{"formula": "Zr2Ni7", "sg": "C2/m, no. 12", "case": "(001) slab, thickness t = 6.0 Å", "xc": "DFT (LDA)", "density of states within about 0.2 eV of the Fermi level [states/eV per atom]": 1.493}